An O atom (bonded to 3 In and 1 Ga at 1.93 to 2.30 Å) in amorphous indium-gallium oxide (3:1 In:Ga) (undefected host, quenched structure no. 1) was studied in HSE06 on r²SCAN geometries (remark: such values missed their lab check; a learned potential made the glass), where its quadrupole coupling C_Q of ¹⁷O equals 2.64 MHz.
Within HSE06 on r²SCAN geometries, an O atom (bonded to 2 In and 2 Ga at 1.86 to 2.33 Å) in amorphous In-Ga oxide (In:Ga = 1:2) (defect-free, quenched sample 1) (remark: such values missed their lab check; a learned potential made the glass) is found to have a quadrupole coupling C_Q of ¹⁷O of 3.10 MHz.
Within r²SCAN, an O atom (of a hydroxyl; neighbours Zn at 1.94 Å (which has 4 O), Ga at 1.96 Å (5 O), Zn at 2.23 Å (5 O); H at 0.978 Å; 0.98 Å from the defect) at interstitial H (charge +1; as a hydroxyl; nearest metals Ga at 2.3 Å, Zn at 2.4 Å, Ga at 2.5 Å, Zn at 2.7 Å and Ga at 2.9 Å) in amorphous mixed oxide of indium, gallium and zinc in the atomic proportions 1:2:1 (remark: such values missed their lab check; a learned potential made the glass; the sign means little, as η is near 1) is found to have a quadrupole coupling C_Q of ¹⁷O of -5.19 MHz and a field-gradient asymmetry η of 0.99.
Within HSE06 on r²SCAN geometries, an O atom (neighbours In at 2.08 Å (which has 5 O), In at 2.10 Å (6 O), In at 2.24 Å (6 O); 2.49 Å from the defect) at an O vacancy (charge 0; the missing O was bonded to 4 In; nearest metals In at 1.9 Å, In at 2.1 Å, In at 2.2 Å, In at 2.6 Å and In at 3.6 Å) in amorphous In-Ga oxide (In:Ga = 2:1) (remark: such values missed their lab check; a learned potential made the glass; it may ionize in a larger cell) is found to have a quadrupole coupling C_Q of ¹⁷O of 5.64 MHz and a field-gradient asymmetry η of 0.33.
An O atom (bonded to 2 Ga and 1 Zn; 3.07 Å from the defect) (the higher in coupling of 2 such) at an O vacancy holding one H (charge +1; as H on metal; the missing O was bonded to 1 In and 2 Ga; nearest metals Ga at 1.8 Å, In at 2.2 Å, Ga at 2.9 Å, Ga at 3.4 Å and Ga at 3.6 Å) in amorphous mixed oxide of indium, gallium and zinc in the atomic proportions 2:3:1 was studied in LAK on r²SCAN geometries (remark: such values missed their lab check; a learned potential made the glass; includes a lasting rearrangement of the glass), where its quadrupole coupling C_Q of ¹⁷O equals 5.43 MHz.
Within LAK on r²SCAN geometries, an O atom (bonded to 2 In and 1 Ga; 3.03 Å from the defect) at interstitial H (charge -1; as H on metal; nearest metals Ga at 1.7 Å, In at 2.0 Å, Ga at 2.7 Å, In at 3.3 Å and In at 3.3 Å) in amorphous indium-gallium oxide (1:1 In:Ga) (remark: such values missed their lab check; a learned potential made the glass; usually not the lowest form at this charge) is found to have a quadrupole coupling C_Q of ¹⁷O of 5.27 MHz.
Within LAK on r²SCAN geometries, an O atom (bonded to 4 In; 3.99 Å from the defect) at interstitial H (charge +1; as a hydroxyl; nearest metals Ga at 2.4 Å, In at 2.6 Å, In at 2.6 Å, Zn at 2.7 Å and In at 2.8 Å) in amorphous mixed oxide of indium, gallium and zinc in the atomic proportions 3:1:2 (remark: such values missed their lab check; a learned potential made the glass) is found to have a quadrupole coupling C_Q of ¹⁷O of 2.98 MHz.
Within LAK on r²SCAN geometries, an O atom (bonded to 3 In and 1 Zn; 3.05 Å from the defect) at an O vacancy holding one H (charge -1; as H on metal; the missing O was bonded to 3 In and 1 Zn; nearest metals Zn at 1.8 Å, In at 1.8 Å, In at 2.2 Å, Zn at 2.9 Å and In at 3.2 Å) in amorphous indium-zinc oxide (2:1 In:Zn) (remark: such values missed their lab check; a learned potential made the glass; it may ionize in a larger cell; metals trap two of the electrons, and in HSE06 such forms are almost never as stable as charge +1; the sign means little, as η is near 1) is found to have a quadrupole coupling C_Q of ¹⁷O of -1.85 MHz.
An O atom (bonded to 2 In and 1 Ga; 3.62 Å from the defect) at an O vacancy holding one H (charge -1; as H on metal; the missing O was bonded to 2 In and 1 Zn; nearest metals In at 1.6 Å, In at 2.1 Å, In at 2.2 Å, Zn at 2.6 Å and Zn at 3.1 Å) in amorphous mixed oxide of indium, gallium and zinc in the atomic proportions 3:1:1 was studied in LAK on r²SCAN geometries (remark: such values missed their lab check; a learned potential made the glass; it may ionize in a larger cell; metals trap two of the electrons, and in HSE06 such forms are almost never as stable as charge +1), where its quadrupole coupling C_Q of ¹⁷O equals 3.94 MHz.
An O atom (bonded to 2 In and 1 Ga; 3.41 Å from the defect) at interstitial H (charge -1; as a hydroxyl; nearest metals Ga at 2.4 Å, In at 2.5 Å, Zn at 2.5 Å, In at 2.8 Å and In at 2.8 Å) in a-InGaZnO4 (cooling rate 270 K/ps) was studied in r²SCAN (remark: such values missed their lab check; a learned potential made the glass; metals trap two of the electrons, and in HSE06 such forms are almost never as stable as charge +1; includes a lasting rearrangement of the glass), where its quadrupole coupling C_Q of ¹⁷O equals 4.53 MHz and its field-gradient asymmetry η equals 0.81.
Within r²SCAN, an O atom (bonded to 2 In and 2 Ga; to 2 In and 1 Ga without the defect; 3.70 Å from the defect) at an O vacancy (charge +2; the missing O was bonded to 1 In, 1 Ga and 1 Zn; nearest metals Zn at 2.0 Å, Ga at 2.5 Å, In at 2.5 Å, Zn at 3.2 Å and Ga at 3.6 Å) in amorphous mixed oxide of indium, gallium and zinc in the atomic proportions 4:2:3 (remark: such values missed their lab check; a learned potential made the glass) is found to have a quadrupole coupling C_Q of ¹⁷O of 2.43 MHz and a field-gradient asymmetry η of 0.65.
An O atom (bonded to 3 In; 3.19 Å from the defect) at interstitial H (charge -1; as a hydroxyl; nearest metals In at 2.7 Å, In at 2.8 Å, In at 2.9 Å, In at 3.0 Å and In at 3.1 Å) in amorphous In2O3 was studied in HSE06 on r²SCAN geometries (remark: such values missed their lab check; a learned potential made the glass; it may ionize in a larger cell; metals trap two of the electrons, and in HSE06 such forms are almost never as stable as charge +1), where its quadrupole coupling C_Q of ¹⁷O equals 3.40 MHz.
Within LAK on r²SCAN geometries, an O atom (bonded to 2 Ga and 2 Zn; 3.09 Å from the defect) at an O vacancy holding one H (charge +1; as H on metal; the missing O was bonded to 4 Zn; nearest metals Zn at 1.8 Å, Zn at 1.9 Å, Zn at 1.9 Å, Zn at 2.7 Å and Ga at 3.8 Å) in amorphous Ga-Zn oxide (Ga:Zn = 1:5) (remark: such values missed their lab check; a learned potential made the glass) is found to have a quadrupole coupling C_Q of ¹⁷O of 2.31 MHz.
An O atom (bonded to 3 In and 1 Zn; 3.38 Å from the defect) at an O vacancy holding two H (charge +2; as one H on metal and a hydroxyl; the missing O was bonded to 1 In and 3 Zn; nearest metals Zn at 1.8 Å, In at 2.0 Å, Zn at 2.4 Å, Zn at 2.4 Å and In at 3.6 Å) in amorphous mixed oxide of indium, gallium and zinc in the atomic proportions 5:1:6 was studied in r²SCAN (remark: such values missed their lab check; a learned potential made the glass; includes a lasting rearrangement of the glass), where its quadrupole coupling C_Q of ¹⁷O equals 2.56 MHz and its field-gradient asymmetry η equals 0.85.
An O atom (bonded to 1 In and 3 Zn; 2.69 Å from the defect) at an O vacancy holding one H (charge -1; as H on metal; the missing O was bonded to 2 In and 2 Zn; nearest metals Zn at 1.9 Å, In at 1.9 Å, Zn at 2.3 Å, In at 2.6 Å and Zn at 3.7 Å) in amorphous In-Ga-Zn oxide (In:Ga:Zn = 2:1:3) was studied in LAK on r²SCAN geometries (remark: such values missed their lab check; a learned potential made the glass; it may ionize in a larger cell; metals trap two of the electrons, and in HSE06 such forms are almost never as stable as charge +1), where its quadrupole coupling C_Q of ¹⁷O equals -1.91 MHz.
An O atom (bonded to 4 Zn; 3.18 Å from the defect) at an O vacancy holding two H (charge +2; as one H on metal and a hydroxyl; the missing O was bonded to 2 In and 2 Zn; nearest metals Zn at 1.9 Å, In at 2.0 Å, In at 2.3 Å, Zn at 3.0 Å and Zn at 3.5 Å) in amorphous indium-zinc oxide (1:2 In:Zn) was studied in LAK on r²SCAN geometries (remark: such values missed their lab check; a learned potential made the glass; the sign means little, as η is near 1), where its quadrupole coupling C_Q of ¹⁷O equals 1.82 MHz.
Within HSE06 on r²SCAN geometries, an O atom (bonded to 2 In and 1 Ga; 2.71 Å from the defect) at interstitial H (charge -1; as H on metal; nearest metals In at 1.8 Å, In at 2.0 Å, Ga at 2.8 Å, In at 3.1 Å and Zn at 3.2 Å) in amorphous mixed oxide of indium, gallium and zinc in the atomic proportions 2:2:1 (remark: such values missed their lab check; a learned potential made the glass; usually not the lowest form at this charge; the sign means little, as η is near 1) is found to have a quadrupole coupling C_Q of ¹⁷O of -3.76 MHz.
An O atom (bonded to 2 In, 1 Ga and 1 Zn at 1.78 to 2.47 Å) in amorphous In-Ga-Zn oxide (In:Ga:Zn = 3:2:1) (defect-free, quenched sample 2) was studied in HSE06 on r²SCAN geometries (remark: such values missed their lab check; a learned potential made the glass), where its quadrupole coupling C_Q of ¹⁷O equals 4.61 MHz.
An O atom (bonded to 2 In, 1 Ga and 1 Zn; 3.48 Å from the defect) at interstitial H (charge -1; as a hydroxyl; nearest metals Zn at 2.2 Å, In at 2.4 Å, In at 2.6 Å, Ga at 2.7 Å and Zn at 3.2 Å) in amorphous mixed oxide of indium, gallium and zinc in the atomic proportions 4:1:1 was studied in LAK on r²SCAN geometries (remark: such values missed their lab check; a learned potential made the glass; the structure isn't a minimum in HSE06; metals trap two of the electrons, and in HSE06 such forms are almost never as stable as charge +1; includes a lasting rearrangement of the glass), where its quadrupole coupling C_Q of ¹⁷O equals -2.98 MHz.
Within HSE06 on r²SCAN geometries, an O atom (neighbours Ga at 1.85 Å (which has 4 O), Ga at 1.92 Å (4 O), Ga at 1.99 Å (4 O); 2.22 Å from the defect) at an O vacancy (charge +2; the missing O was bonded to 4 Ga; nearest metals Ga at 1.9 Å, Ga at 2.1 Å, Ga at 2.2 Å, Ga at 2.4 Å and Ga at 3.6 Å) in amorphous gallium-zinc oxide (5:1 Ga:Zn) (remark: such values missed their lab check; a learned potential made the glass) is found to have a quadrupole coupling C_Q of ¹⁷O of 6.57 MHz and a field-gradient asymmetry η of 0.61.
An O atom (bonded to 1 In, 1 Ga and 2 Zn; 3.45 Å from the defect) at interstitial H (charge -1; as a hydroxyl; nearest metals Zn at 2.4 Å, Zn at 2.5 Å, In at 2.7 Å, Zn at 2.8 Å and Zn at 3.3 Å) in amorphous mixed oxide of indium, gallium and zinc in the atomic proportions 1:1:2 was studied in HSE06 on r²SCAN geometries (remark: such values missed their lab check; a learned potential made the glass; metals trap two of the electrons, and in HSE06 such forms are almost never as stable as charge +1; includes a lasting rearrangement of the glass), where its quadrupole coupling C_Q of ¹⁷O equals 2.98 MHz.
Within HSE06 on r²SCAN geometries, an O atom (bonded to 3 In and 1 Zn; to 2 In and 1 Zn without the defect; 3.67 Å from the defect) at an O vacancy holding two H (charge +2; as one H on metal and a hydroxyl; the missing O was bonded to 4 In; nearest metals In at 2.0 Å, In at 2.1 Å, In at 2.4 Å, In at 2.6 Å and In at 3.5 Å) in amorphous indium-zinc oxide (1:1 In:Zn) (remark: such values missed their lab check; a learned potential made the glass) is found to have a quadrupole coupling C_Q of ¹⁷O of 2.86 MHz.
An O atom (bonded to 1 In and 2 Ga at 1.84 to 2.12 Å) in amorphous In-Ga oxide (In:Ga = 1:5) (defect-free, quenched sample 1) was studied in HSE06 on r²SCAN geometries (remark: such values missed their lab check; a learned potential made the glass), where its quadrupole coupling C_Q of ¹⁷O equals 7.02 MHz.
An O atom (bonded to 4 In; to 3 In without the defect; 3.62 Å from the defect) at interstitial H (charge -1; as a hydroxyl; nearest metals In at 2.6 Å, Ga at 2.6 Å, Ga at 2.8 Å, In at 2.8 Å and In at 3.1 Å) in amorphous mixed oxide of indium, gallium and zinc in the atomic proportions 10:1:1 was studied in r²SCAN (remark: such values missed their lab check; a learned potential made the glass; it may ionize in a larger cell; metals trap two of the electrons, and in HSE06 such forms are almost never as stable as charge +1; includes a lasting rearrangement of the glass), where its quadrupole coupling C_Q of ¹⁷O equals -3.37 MHz and its field-gradient asymmetry η equals 0.71.
An O atom (bonded to 3 Zn; 3.29 Å from the defect) at an O vacancy holding two H (charge +2; as one H on metal and a hydroxyl; the missing O was bonded to 2 In and 2 Zn; nearest metals In at 2.2 Å, In at 2.6 Å, Zn at 2.7 Å, Zn at 3.0 Å and In at 3.8 Å) in amorphous In-Ga-Zn oxide (In:Ga:Zn = 2:1:2) was studied in LAK on r²SCAN geometries (remark: such values missed their lab check; a learned potential made the glass; the structure isn't a minimum in HSE06), where its quadrupole coupling C_Q of ¹⁷O equals 4.55 MHz.
An O atom (neighbours In at 2.05 Å (which has 4 O), Zn at 2.12 Å (4 O), Zn at 2.14 Å (5 O), Zn at 2.19 Å (5 O); 2.74 Å from the defect) at an O vacancy (charge 0; the missing O was bonded to 1 In and 3 Zn; nearest metals In at 1.7 Å, Zn at 1.8 Å, Zn at 1.9 Å, Zn at 2.3 Å and Zn at 3.4 Å) in amorphous indium-zinc oxide (1:3 In:Zn) was studied in LAK on r²SCAN geometries (remark: such values missed their lab check; a learned potential made the glass; the sign means little, as η is near 1), where its quadrupole coupling C_Q of ¹⁷O equals -2.96 MHz and its field-gradient asymmetry η equals 0.97.
Within r²SCAN, an O atom (bonded to 1 Ga and 2 Zn at 1.90 to 1.95 Å) in amorphous gallium-zinc oxide (2:1 Ga:Zn) (undefected host, quenched structure no. 2) (remark: such values missed their lab check; a learned potential made the glass) is found to have a quadrupole coupling C_Q of ¹⁷O of 4.07 MHz and a field-gradient asymmetry η of 0.42.
An O atom (bonded to 3 Ga at 1.85 to 1.89 Å) (the higher in coupling of 2 such) in amorphous gallium-zinc oxide (1:1 Ga:Zn) (undefected host, quenched structure no. 1) was studied in HSE06 on r²SCAN geometries (remark: such values missed their lab check; a learned potential made the glass), where its quadrupole coupling C_Q of ¹⁷O equals 6.14 MHz.
An O atom (bonded to 2 In and 1 Ga at 1.91 to 2.23 Å) in amorphous mixed oxide of indium, gallium and zinc in the atomic proportions 2:1:1 (undefected host, quenched structure no. 1) was studied in HSE06 on r²SCAN geometries (remark: such values missed their lab check; a learned potential made the glass), where its quadrupole coupling C_Q of ¹⁷O equals 4.33 MHz.
An O atom (bonded to 4 In; 3.12 Å from the defect) at interstitial H (charge -1; as a hydroxyl; nearest metals In at 2.5 Å, In at 2.6 Å, In at 2.6 Å, In at 2.7 Å and In at 3.0 Å) in amorphous In-Zn oxide (In:Zn = 5:1) was studied in LAK on r²SCAN geometries (remark: such values missed their lab check; a learned potential made the glass; it may ionize in a larger cell; metals trap two of the electrons, and in HSE06 such forms are almost never as stable as charge +1; includes a lasting rearrangement of the glass), where its quadrupole coupling C_Q of ¹⁷O equals 3.57 MHz.
Within LAK on r²SCAN geometries, an O atom (bonded to 4 Ga at 1.89 to 2.22 Å) in amorphous Ga2O3 (defect-free, quenched sample 3) (remark: such values missed their lab check; a learned potential made the glass) is found to have a quadrupole coupling C_Q of ¹⁷O of -2.28 MHz.
Within r²SCAN, an O atom (bonded to 1 In and 3 Zn; to 2 In and 2 Zn without the defect; 3.04 Å from the defect) at interstitial H (charge -1; as a hydroxyl; nearest metals Zn at 2.4 Å, In at 2.5 Å, In at 2.6 Å, In at 2.9 Å and In at 3.1 Å) in amorphous mixed oxide of indium, gallium and zinc in the atomic proportions 5:1:3 (remark: such values missed their lab check; a learned potential made the glass; it may ionize in a larger cell; metals trap two of the electrons, and in HSE06 such forms are almost never as stable as charge +1; includes a lasting rearrangement of the glass) is found to have a quadrupole coupling C_Q of ¹⁷O of 2.18 MHz and a field-gradient asymmetry η of 0.77.